DFT results

crystal & case & method & remark & result \\
\hline
Br-loss channel forming CrOBr2⁻ in DEA to gaseous CrOBr3 & - & PBE0-D3(BJ)//ωB97X-D3(BJ) & not checked against measurements & thermochemical threshold at 0 K -1.38 eV \\
Mn substituting for Al at the 180° domain wall on (10-10) in wurtzite AlN & IDB* zigzag wall, q = -1, 93 Å² of wall per defect & r²SCAN+rVV10 & - & minimum bond length at Mn in the minimum-energy configuration at the domain wall 2.02 Å; Bader charge of Mn at its most stable site at the domain wall 1.28 e; magnetic moment of Mn (at its best place at the wall) 4.25 μB; distance from Mn to its nearest bonded neighbor in the preferred domain 2.05 Å; Bader charge on Mn in the energetically favored domain 1.28 e; magnetic moment of Mn (in its preferred domain) 4.25 μB \\
clean Ru(0001) compared with amorphous TiO2 with an OH density of 4.1 nm⁻² & initial uptake of bis(ethylcyclopentadienyl)ruthenium after the inhibitor butanal (100 Pa; a layer with a one-molecule gap in each cell wherever it stays), partial pressure of the precursor: 10 Pa & transition-state theory on rev-vdW-DF2//r²SCAN+rVV10 (no better than guessing on published processes) & this method missed its lab check on sticking probabilities; first steps on ideal surfaces, not a film's selectivity; one patch of a glass that a learned potential made; this approach missed its lab check on selectivity; uptake on Ru(0001) may be too high; uptake on TiO2 is rough & log10(R_Ru(0001)/R_TiO2) for uptake at 150 °C 14.1; log10(R_Ru(0001)/R_TiO2) for uptake at 250 °C 11.1; log10(R_Ru(0001)/R_TiO2) for uptake at 350 °C 9.0 \\
clean GaN(10-10) surface & reaction SiH2Cl2(g) → SiH2Cl* + Cl* (dissociative adsorption; SiH2Cl goes to the N atom and Cl to the Ga atom) at two bonded surface atoms (bare Ga and bare N), cell cross-section 1.32 nm² parallel to the surface & r²SCAN+rVV10 & not checked against measurements & energy of reaction, from isolated reactants to product -2.99 eV \\
pristine TiN(100) against an amorphous SiO2 surface carrying 4.1 OH groups per nm² & initial uptake of isopropoxodimethylaluminium with no inhibitor, partial pressure of the precursor: 10 Pa & transition-state theory on optB88-vdW//r²SCAN+rVV10 (no better than guessing on published processes) & r2SCAN+rVV10 missed its lab check on sticking probabilities; first steps on ideal surfaces, not a film's selectivity; one patch of a glass that a learned potential made; the reference surface relaxed to a lower form; the slab has a lower form; this approach missed its lab check on selectivity; uptake on SiO2 may be too high; uptake on TiN(100) may be too high & orders of magnitude in uptake-rate ratio, TiN(100) over SiO2, at 150 °C 0.0; orders of magnitude in uptake-rate ratio, TiN(100) over SiO2, at 250 °C 0.0; orders of magnitude in uptake-rate ratio, TiN(100) over SiO2, at 350 °C 0.0 \\
non-crystalline SiO2 with 4.1 surface OH groups per square nanometer & reaction O-H* + CoCp2 → O-Co(C5H5)* + CpH (CoCp2 = bis(cyclopentadienyl)cobalt) at a full inhibitor layer of acetic acid (bound by AcOH + OH* → C2H3O2* + H2O; 3.4 per nm²), less one molecule per cell,, cell footprint 1.45 nm² & r²SCAN+rVV10 & one patch of a glass that a learned potential made; the slab has a lower form & H–C distance between the reacting atoms in the transition state 1.38 Å; Co–O distance between the reacting atoms in the transition state 1.98 Å; O–H distance between the reacting atoms in the transition state 1.24 Å; reacting Co-C distance at the transition state, shortest of 5 2.11 Å; maximum reacting Co-C separation at the transition state among 5 3.17 Å \\
HfO2:(In,Nb) in the polar Pca2₁ phase, on 6.25% and 6.25% of cation sites respectively & fully relaxed at zero stress, one Hf28In2Nb2O64 special quasirandom structure, uniform switching path that exchanges the polar and spacer layers & r²SCAN+rVV10 & - & VTS per cation 35.06 Å³; computed energy gap (at the transition state) 3.96 eV \\
Ru atom occupying an Zr site in amorphous Zr41Si11N48 & unweighted average over sites & r2SCAN & not checked against measurements; a learned potential made the glass; some hops don't start from their lowest state; some hops end in hardly any well; sites were chosen for an easy hop of the host's atom & jump barrier into an adjacent zirconium vacancy 1.55 eV \\
slab model of the monoclinic HfO2 (-111) surface (P21/c, free-standing, 6 cation layers) & bare, doped with 1 Nb for Hf and 1 N for O per 44 Å² cell, dopants in the second cation layer & r²SCAN+rVV10 & not checked against measurements & solution energy (taking up monoclinic NbON and giving off monoclinic HfO2) 0.412 eV per Nb; change in vacuum-level offset upon doping (face nearer the dopants minus far face) 0.15 eV \\
the aqueous oxidation of the Si-H bond of Si(OH)3-H by HO2⁻ & 3 further explicit waters, etchant at 1 mol/L, multistep oxidation & r²SCAN-D4/SMD//B3LYP-D4 & this method missed its lab check & Gibbs free energy barrier at 25 °C (largest rise from the reactants or any preceding minimum) 29.4 kJ/mol; lg(k/s⁻¹) per bond from Eyring theory at 25 °C and c(etchant) = 1 mol/L 7.6 \\
non-crystalline In–Ga–Zn oxide with [In]:[Ga]:[Zn] = 2:1:1 & O atom (bonded to 3 In and 1 Zn; 3.48 Å from the defect) at an O vacancy (charge +2; the missing O was bonded to 2 In and 1 Ga; nearest metals In at 2.2 Å, Ga at 2.9 Å, Zn at 3.2 Å, In at 3.4 Å and Ga at 3.8 Å) & HSE06 on r²SCAN geometries & such values missed their lab check; a learned potential made the glass & ¹⁷O quadrupole coupling constant (C_Q) 2.25 MHz \\
underdense amorphous InGaZnO4 of density 5.53 g/cm³ & O atom (bonded to 2 In and 1 Zn; 2.67 Å from the defect) at an O vacancy holding one H (charge +1; as H on metal; the missing O was bonded to 1 In and 2 Ga; nearest metals Ga at 1.8 Å, Ga at 1.8 Å, In at 2.2 Å, Zn at 3.4 Å and In at 3.4 Å) & LAK on r²SCAN geometries & such values missed their lab check; a learned potential made the glass & ¹⁷O quadrupole coupling constant (C_Q) -4.57 MHz \\
Al2O3 film on the GaN(0001) substrate & Ga atom (bonded to 3 N at 1.87 Å; 2.2 Å from the defect's centre; 1.3 Å into the GaN from the interface at the Ga face (0001) of GaN) at an O vacancy (charge +2; 0.8 Å into the amorphous Al2O3 from the interface at the Ga face (0001) of GaN) in a stack & PBEsol ΔSCF on HSE06 geometries & atoms' shifts narrowly missed their lab check; one small model of the interface; the glass has partly ordered; includes a wider rearrangement of the stack & Ga 2p BE shift vs. the same atom without the defect 1.42 eV; initial-state component of the Ga 2p CLS vs. the same atom in the defect-free cell 1.68 eV; final-state term of ΔEB(Ga 2p) relative to the same atom in the defect-free model -0.26 eV \\
aqueous-phase [La(C2H4NO2)(H2O)8]2+ & tricapped trigonal prismatic, singlet, ligand bound by 1 carboxyl O; ligand, in any protonation state: glycinate & ωB97M-V/SMD//B3LYP-D4 with no outer waters & - & orbital energy of the HOMO -9.860 eV; LUMO eigenvalue (state may have diffuse character) 0.309 eV; ΔG_solv (implicit solvent) -909.1 kJ/mol; μ (center-of-mass origin) 10.57 D \\
amorphous Si3N4 film surface with NH2 and NH site densities of 4.3 and 4.3 nm⁻², respectively & HfI4 adsorbed on a full inhibitor layer of acetic acid (bound by AcOH + NH2* → C2H3O2* + NH3; 4.3 per nm²), less one molecule per cell,, cell footprint 1.16 nm² & transition-state theory on r²SCAN+rVV10 & not checked against measurements; one patch of a glass that a learned potential made; the slab has a lower form; with estimated vibrations & Arrhenius E_des for intact molecular desorption at 250 °C 1.87 eV; log10(A_des / s⁻¹) for molecular desorption at 250 °C 18.7; log10 of the rate coefficient for molecular desorption in s⁻¹ at 150 °C -3.6; log10 of the rate coefficient for molecular desorption in s⁻¹ at 250 °C 0.6; log10 of the rate coefficient for molecular desorption in s⁻¹ at 350 °C 3.5 \\
reaction Ru(CH2CHCHCH2)(PhEt)(g) + 12 HCOOH(g) → Ru(s) + 24 CO(g) + 20 H2(g) & PhEt: ethylbenzene & ωB97M(2) with measured sublimation enthalpies & the same calculation in ωB97M-V missed its lab check & ΔH(298 K) of reaction 18.29 eV \\